First-principles data

Electrons in MgTiF6 in R-3 was studied in r2SCAN with spin–orbit coupling (remark: The electrons are so heavy that they may hop rather than move in bands, which the calculation assumes), where its Seebeck coefficient at 900 K (doping 1e+18 per cm³) equals -938 μV/K, its Seebeck coefficient at 900 K (doping 1e+19 per cm³) equals -739 μV/K, its Seebeck coefficient at 900 K (doping 1e+20 per cm³) equals -541 μV/K and its Seebeck coefficient at 900 K (doping 1e+21 per cm³) equals -341 μV/K.